Formula & Symmetry & Case & Method & Result \\
\hline
C$_8$H$_4$N$_2$ & P2$_1$/c, no. 14 & P = 1 GPa & DD-RSH-CAM & calculated band gap 5.61 eV \\
Nb$_2$MoRu$_4$Ag & P4/mmm, no. 123 & - & rSCAN & density of states within about 0.2 eV of the Fermi level 0.782 states/eV per atom \\
MoZrTi$_2$O$_8$ & P422, no. 89 & - & r²SCAN & net magnetic moment 0.17 μB per atom \\
Sn$_2$GeTe$_6$ & P$\bar{3}$m1, no. 164 & - & r2SCAN+rVV10 & formation energy -0.07 eV per atom \\